Hg2CdTe2S [Cmc2_1, #36] by HSE06 + spin-orbit coupling -> intrinsic carrier density at 300 K 2.2e+14 per cm³, intrinsic carrier density at 600 K 7.6e+16 per cm³, intrinsic carrier density at 900 K 7.2e+17 per cm³
Cu2CdGeTe3S [Cm] by r2SCAN + spin-orbit coupling (remark: The undoped crystal's own electrons and holes change the coefficient by 10 μV/K or more up to 10¹⁸ per cm³ at 300 K, up to 10¹⁹ at 600 K and up to 10²⁰ at 900 K, and the second set's often at heavier doping and lower temperature too. Those values, of which some even have their sign reversed, hang on the gap, and on giving electrons and holes the same relaxation time. r2SCAN usually makes a gap too narrow. HSE06 gives these bands a gap of 0.66 eV) -> intrinsic carrier density at 300 K 2.6e+17 per cm³, intrinsic carrier density at 600 K 3.9e+18 per cm³, intrinsic carrier density at 900 K 1.5e+19 per cm³
GeP3 [R-3m, #166] by r2SCAN + spin-orbit coupling (remark: The undoped crystal's own electrons and holes change the coefficient by 10 μV/K or more up to 10²¹ per cm³ at 300 K, up to 10²¹ at 600 K and up to 10²¹ at 900 K, and the second set's often at heavier doping and lower temperature too. Those values hang on the overlap, and on giving electrons and holes the same relaxation time. r2SCAN can close a real gap. HSE06 gives these bands no gap) -> intrinsic carrier density at 300 K 3.4e+21 per cm³, intrinsic carrier density at 600 K 3.4e+21 per cm³, intrinsic carrier density at 900 K 3.4e+21 per cm³
BeSnSb2 [I-42d, #122] by r2SCAN + spin-orbit coupling (remark: The undoped crystal's own electrons and holes change the coefficient by 10 μV/K or more up to 10¹⁹ per cm³ at 300 K, up to 10¹⁹ at 600 K and up to 10²⁰ at 900 K, and the second set's often at heavier doping and lower temperature too. Those values hang on the gap, and on giving electrons and holes the same relaxation time. r2SCAN usually makes a gap too narrow. HSE06 gives these bands a gap of 0.37 eV) -> intrinsic carrier density at 300 K 1.5e+18 per cm³, intrinsic carrier density at 600 K 9.5e+18 per cm³, intrinsic carrier density at 900 K 2.5e+19 per cm³
HgCdOSe [Pca2_1, #29] by HSE06 + spin-orbit coupling -> intrinsic carrier density at 300 K 2.2e+17 per cm³, intrinsic carrier density at 600 K 2.7e+18 per cm³, intrinsic carrier density at 900 K 8.7e+18 per cm³
BiSiTe3 [P-31m, #162] by r2SCAN + spin-orbit coupling (remark: The undoped crystal's own electrons and holes change the coefficient by 10 μV/K or more up to 10¹⁹ per cm³ at 600 K and up to 10¹⁹ at 900 K, and the second set's often at heavier doping and lower temperature too. Those values, of which some even have their sign reversed, hang on the gap, and on giving electrons and holes the same relaxation time. r2SCAN usually makes a gap too narrow. HSE06 gives these bands a gap of 0.34 eV) -> intrinsic carrier density at 300 K 2.2e+16 per cm³, intrinsic carrier density at 600 K 1e+18 per cm³, intrinsic carrier density at 900 K 6.2e+18 per cm³
CaRu2As2 [I4/mmm, #139] by HSE06 + spin-orbit coupling -> intrinsic carrier density at 300 K 4.1e+21 per cm³, intrinsic carrier density at 600 K 4.1e+21 per cm³, intrinsic carrier density at 900 K 4.1e+21 per cm³
BiAsS3 [Pnma, #62] by r2SCAN + spin-orbit coupling (remark: The undoped crystal's own electrons and holes change the coefficient by 10 μV/K or more up to 10¹⁹ per cm³ at 900 K, and the second set's often at heavier doping and lower temperature too. Those values hang on the gap, and on giving electrons and holes the same relaxation time. r2SCAN usually makes a gap too narrow. HSE06 gives these bands a gap of 1.29 eV) -> intrinsic carrier density at 600 K 1.7e+16 per cm³, intrinsic carrier density at 900 K 7.5e+17 per cm³
HfZnPN [R-3m, #166] by r2SCAN + spin-orbit coupling (remark: The undoped crystal's own electrons and holes change the coefficient by 10 μV/K or more up to 10¹⁹ per cm³ at 600 K and up to 10²⁰ at 900 K, and the second set's often at heavier doping and lower temperature too. Those values hang on the gap, and on giving electrons and holes the same relaxation time. r2SCAN usually makes a gap too narrow. HSE06 gives these bands a gap of 0.78 eV) -> intrinsic carrier density at 300 K 2.8e+16 per cm³, intrinsic carrier density at 600 K 2.7e+18 per cm³, intrinsic carrier density at 900 K 1.6e+19 per cm³
Bi2SeS2 [Immm, #71] by r2SCAN + spin-orbit coupling (remark: The undoped crystal's own electrons and holes change the coefficient by 10 μV/K or more up to 10¹⁹ per cm³ at 600 K and up to 10²⁰ at 900 K, and the second set's often at heavier doping and lower temperature too. Those values, of which some even have their sign reversed, hang on the gap, and on giving electrons and holes the same relaxation time. r2SCAN usually makes a gap too narrow. HSE06 gives these bands a gap of 0.41 eV) -> intrinsic carrier density at 300 K 1.9e+16 per cm³, intrinsic carrier density at 600 K 1.9e+18 per cm³, intrinsic carrier density at 900 K 1.3e+19 per cm³
Ag3Sc3TiS8 [R-3m, #166] by HSE06 + spin-orbit coupling -> intrinsic carrier density at 900 K 1.7e+16 per cm³
GeP2Se6 [R3, #146] by HSE06 + spin-orbit coupling -> intrinsic carrier density at 600 K 4.8e+15 per cm³, intrinsic carrier density at 900 K 3.1e+17 per cm³